DFT results

ωB97M(2)//PBE0-D3(BJ) run on gas-phase reaction AlH2Br → AlHBr + H (remark: not checked against measurements) finished: enthalpy of bond dissociation at 298 K = 350.1 kJ mol⁻¹
r2SCAN+rVV10 run on tetragonal (P42/nmc) ZrO2 with Ce on 6.25% of the cation sites, clamped to the polar phase's (111) plane at +3% biaxial strain, in its own lowest orientation, one quasi-random Zr30Ce2O64 cell (remark: the tetragonal cell is distorted, and is tetragonal only on average) finished: volume per cation site = 35.05 Å³, average in-plane normal stress, (σ_1 + σ_2)/2, tension positive = 5.1 GPa
PBEsol on r2SCAN+rVV10 geometries run on polar o-phase (Pca21) HfO2 (111) film with 3 layers of metal ions and vacuum on both sides, 4 × (2 F in place of one O) on each side of the 45 Å² cell, polar c-axis, sides named by the as-cut polarization direction (remark: not checked against measurements) finished: E_rel of the parent crystal (reference: bulk monoclinic P21/c) = 60.0 meV per cation
ωB97M-V/SMD//B3LYP-D4 run on first transition state in the aqueous cleavage of the Si-N bond of Si(OPO(OH)2)(OH)2-NHSiH3 (a cluster model of nitride in phosphoric acid) by OH⁻, 3 further explicit waters, etchant at 1 mol/L, associative path; at this point: Si-O forms and H transfer finished: bond order (Wiberg) of the Si–N linkage to the departing fragment = 0.51, net atomic charge of the silicon centre from intrinsic atomic orbitals = 1.88 e, IAO charge q(N) of the leaving atom = -0.95 e, Wiberg index for the partially formed Si-O bond = 0.20
ωB97X-D3(BJ) run on gaseous NbH3⁺, doublet, cation of: niobium trihydride finished: harmonic wavenumber of normal mode 1 of 6 in order of increasing frequency = 442 1/cm, harmonic wavenumber of normal mode 2 of 6 in order of increasing frequency = 496 1/cm, harmonic wavenumber of normal mode 3 of 6 in order of increasing frequency = 682 1/cm, harmonic wavenumber of normal mode 4 of 6 in order of increasing frequency = 1941 1/cm, harmonic wavenumber of normal mode 5 of 6 in order of increasing frequency = 1972 1/cm, harmonic wavenumber of normal mode 6 of 6 in order of increasing frequency = 2015 1/cm
r2SCAN+rVV10 run on tetragonal (P42/nmc) HfO2 with Sm on 18.8% of the cation sites and compensating vacancies on 4.69% of the O sites, stress-free, one quasi-random Hf26Sm6O61 cell (remark: not checked against measurements; the tetragonal cell is distorted, and is tetragonal only on average; nearer to cubic than to tetragonal; 4f levels left out) finished: computed E_g (counting any defect levels) = 4.48 eV
ωB97M-V//ωB97X-D3(BJ) run on the gas-phase dissociation PMe2(NHtBu)⁺ → PMe2 + NHtBu⁺ (rearranged) (remark: not checked against measurements) finished: dissociation energy at 0 K = 0.98 eV
HSE06 run on 4H-SiC (P63mc), Si on C's site next to a vacancy of C, 4H polytype, charge -1, spin 1/2, on the quasi-cubic site of C and the quasi-cubic site of C, about C1 symmetry, nucleus: Si with 3 C at 1.90 to 1.96 Å, 2.89 Å from the atom with the most spin finished: spin density integrated over the atom's Voronoi cell = 0.193 electrons, net s-electron spin within the atom's projector augmented-wave sphere = 0.033 electrons, integrated p spin density inside the atomic PAW sphere = 0.060 electrons, d-projected spin magnetization within the atom's PAW sphere = 0.003 electrons
r2SCAN run on In2O3 (Ia-3) with Si on 3.12% of the In sites (9.5×10²⁰ cm⁻³), periodic array of neutral dopants, site beside 6 O, at the undoped r2SCAN lattice, site symmetry -3, no spin-orbit coupling (remark: not checked against measurements; another form is close in energy, and other methods may prefer it) finished: electron–dopant scattering potential (rms matrix element × cell volume) for states 0.62 Å⁻¹ apart and 1.21 eV from the band edge = 15 eV Å³
transition-state theory on r2SCAN+rVV10 run on amorphous SiO2 with 4.1 OH per nm², H2O adsorbed on a full inhibitor layer of HCOOH (bound by HCOOH + OH* → CHO2* + H2O; 4.1 per nm²), 1.45 nm² cell, gas at 10 Pa (remark: this method missed its lab check on layers' densities and losses; one patch of a glass that a learned potential made; the reference surface relaxed to a lower form; the slab has a lower form) finished: log10 of the equilibrium fractional coverage by the intact molecule at 250 °C, ignoring reactions = -6.0
PBEsol at r2SCAN's lattice run on HfZrO4 (Pc), C on O's site next to Sr on Hf's site, polar orthorhombic phase, Hf and Zr in alternate (001) planes, charge +4, at a 3-fold site of O, C1 symmetry (remark: the structure changed as it relaxed) finished: mean separation of the defect's carbon atom from 3 neighbouring oxygen atoms = 1.286 Å
rev-vdW-DF2 on r2SCAN+rVV10 geometries run on amorphous SiCN:H with a hydrogen content of 39 at.% (simulation cell Si36N22C28H54), reaction Si-H + NH3 → Si-NH2 + H2 of one molecule with one Si-H bond, attack at Si bearing 1 H and 3 N, leaving H attached to 1 Si, one 1.47 Å bond chosen as representative (remark: not checked against measurements; the glass is a bond-switching model) finished: pre-reaction complex (PRC) formation energy from the free gas molecule and the empty glass host = -0.45 eV
PBEsol run on a single Cu adatom on Cu(100) with Cr in a quarter of its top layer (remark: the added element's arrangement is assumed) finished: distance to the closest Cu atom at the energetically most favorable site = 2.36 Å, height above the topmost atom of the clean surface at the most stable adsorption site = 1.44 Å, Bader charge at the preferred adsorption site = -0.12 e, unsigned Hirshfeld spin moment of the adatom in its ground-state adsorption site = 0.11 μB
scalar-relativistic r2SCAN run on an isolated pair of neutral B and Sn atoms, lowest electronic state found, classical scattering by the repulsive part of the potential, by centre-of-mass energy (remark: not checked against measurements) finished: momentum-transfer cross section at 100 eV = 2.63 Å², momentum-transfer cross section at 300 eV = 1.47 Å², momentum-transfer cross section at 1000 eV = 0.684 Å², momentum-transfer cross section at 3000 eV = 0.289 Å²
transition-state theory on optB88-vdW//r2SCAN+rVV10 run on clean C54-TiSi2(001) surface, tricarbonyl(trimethylenemethane)ruthenium adsorbed on a full inhibitor layer of pyridine (bound by pyridine → C5H4N* + H*; 3.8 per nm²), supercell area 1.57 nm², p_gas = 10 Pa (remark: not checked against measurements; the slab has a lower form; with estimated vibrations) finished: log10 of the equilibrium fractional coverage by the intact molecule at 250 °C, ignoring reactions = -6.6
HSE06 on r2SCAN geometries run on amorphous multicomponent oxide with In, Ga and Zn cations in a mole ratio of 3:1:1, In atom (with a share of the trapped electrons; neighbours O at 2.11, 2.16, 2.26 and 2.28 Å; nearest metal In at 2.72 Å; 4.43 Å from the defect) at interstitial H (charge -1; as a hydroxyl; nearest metals Ga at 2.3 Å, In at 2.5 Å, In at 2.5 Å, In at 2.8 Å and Ga at 2.9 Å) (remark: such values missed their lab check, which had only other elements; a learned potential made the glass; it may ionize in a larger cell; metals trap two of the electrons, and in HSE06 such forms are almost never as stable as charge +1; includes a lasting rearrangement of the glass) finished: ¹¹⁵In quadrupole coupling C_Q (eQV_zz/h) = -304 MHz, asymmetry η_Q of the quadrupole coupling tensor = 0.54
RPBE ΔSCF on r2SCAN+rVV10 geometries run on bare CoSi2(111), ending in a Si-Co-Si trilayer, Ta atom (bonded to 5 Cl, and to Co and 3 Si of the surface) of intact adsorbed TaCl5, coverage 0.91 per nm² (remark: not checked against measurements; at best metastable, as a reacted form is lower; less sure for a transition metal in a compound) finished: XPS chemical shift of Ta 4f7/2 vs. Ta bonded to 5 Cl in TaCl5(g) (adsorbate-free surface work function added) = -3.75 eV
ωB97M-V/C-PCM//B3LYP-D4 run on aqueous cleavage of the Si-O bond of SiF3-OSi(CH3)3 (a cluster model of a silylated oxide or low-k film) by HF with H3O⁺, associative reaction path, 1 M etchant as a preformed complex, 3 added explicit waters (remark: this method missed its lab check) finished: Gibbs free energy of association of the separated reactants into the reactant complex at 25 °C = 48.7 kJ mol⁻¹, ΔG‡(TS1) vs. separated reactants (Si–F formation + H transfer, 25 °C) = 80.7 kJ mol⁻¹, relative Gibbs energy of intermediate 1 (adduct, 25 °C, separated reactants = 0) = 59.3 kJ mol⁻¹, G(TS2) − G(separated reactants) for H transfer at 25 °C = 50.6 kJ mol⁻¹, Gibbs energy ΔG of the 2nd intermediate (addition complex) relative to the infinitely separated reactants at 25 °C = 35.6 kJ mol⁻¹, TS3 free energy referenced to the free reactants (Si-O bond making, 25 °C) = 47.7 kJ mol⁻¹
r2SCAN+rVV10 run on free-standing (100) film of 4 cation layers cut from body-centred tetragonal (P42/mnm) GaN, hkl relative to a 5.5 Å × 5.5 Å × 3.2 Å cell, unpassivated (remark: not checked against measurements; the k-mesh can miss a band edge) finished: ionisation energy I (mean of top and bottom faces) = 5.82 eV, depth of the conduction band minimum below the vacuum level, averaged over both faces = 3.57 eV, computed E_g (counting any surface states) = 2.26 eV
LDA run on P42/nmc-phase HfO2 with 6.25% Y and 3.12% Si cation substitution, compensated by vacancies on 1.56% of the O sites, fully relaxed, single Hf29Y2SiO63 SQS (remark: the same calculation in r2SCAN+rVV10 missed its lab check) finished: ΔE relative to the polar Pca2_1 phase = -9.6 meV per formula unit
PBEsol ΔSCF on r2SCAN+rVV10 geometries run on hydroxyl-terminated hexagonal La2O3(0001) with a surface OH density of 10.0 nm⁻², S atom (in CH3O3S; bonded to 3 O and C) of the adsorbed product of the step OH* + MeSO3H → O3SMe* + H2O, adsorption density 0.83 nm⁻² (remark: its lab check passed, but had no case like this; one of several forms of this termination; the surface is metastable, as it has a lower form; the product may have lower forms; a little less sure, as it converged slowly) finished: BE(S 2p3/2) relative to E_vac of the surface prior to adsorption (single-line experimental calibration) = 172.18 eV
r2SCAN with spin–orbit coupling + Boltzmann transport with a constant mean free path run on Cu3Au-type Pt3Zn, r²SCAN geometry (remark: not checked against measurements) finished: orbital MR (B ⊥ I, Bλ = 100 T nm, three-axis average) = 0.86 %, orbital MR (B ⊥ I, Bλ = 1000 T nm, three-axis average) = 39 %, three-axis-averaged longitudinal orbital magnetoresistance at Bλ = 100 T·nm = 0.38 %, three-axis-averaged longitudinal orbital magnetoresistance at Bλ = 1000 T·nm = 13 %
RPBE ΔSCF on r2SCAN+rVV10 geometries run on clean NiAl(110), S atom (in OS; bonded to O, and to Ni and Al of the surface) of reacted SOCl2 (split into OS (on Al and Ni) and 2 × Cl (on Al and Ni)), adsorption density 1.08 nm⁻² (remark: not checked against measurements; other products may be lower) finished: ΔE_B(S 2p3/2) with Φ of the adsorbate-free surface added, referenced to the S site bonded to O and 2 Cl in gaseous SOCl2 = -6.84 eV
r2SCAN run on interstitial oxygen in low-density amorphous InGaZnO4 (5.24 g/cm³), at a site where it rests at charge 0 as a peroxide ion, with O bonded to Ga at 1.87 Å, Zn at 2.11 Å, and O bonded to Ga at 1.91 Å, In at 2.54 Å (remark: a learned potential made the glass; not checked against measurements, and a related check on crystals missed; a single hole may be bound too weakly; one site in one model; a lower form of another sort isn't counted; the holes would rather be in the valence band) finished: effective correlation energy U = -0.88 eV